r2SCAN+rVV10 gives Rb<sub>8</sub>Pd<sub>3</sub>Sb<sub>8</sub> (rubidium palladium antimonide) (C2/m) (spin-restricted) a heat of formation of -0.53 eV atom⁻¹.
r2SCAN+U predicts that TlVMoCl<sub>6</sub> (thallium vanadium molybdenum chloride) (P3m1) has a heat of formation of -1.37 eV atom⁻¹.
LDA predicts that intermetallic ScZr<sub>2</sub>Fe (Cmcm) has a heat of formation of -0.12 eV atom⁻¹.
r2SCAN+rVV10 gives La<sub>6</sub>PtI<sub>10</sub> (lanthanum platinum iodide) (P-1) a heat of formation of -1.60 eV atom⁻¹.